crystal; symmetry; method; result
Mg4Cd2STe5; P3m1; PET-MAD-S 1.6 (machine-learned potential); bulk modulus K 50 GPa
Pd5Ni; P-62m; LDA; "mean density of states in a window of roughly ±0.2 eV centred on EF 2.082 states/eV per atom; spin polarization P close to the Fermi level -43.31 %; highest spin magnetic moment among all atomic sites 0.843 Bohr magnetons"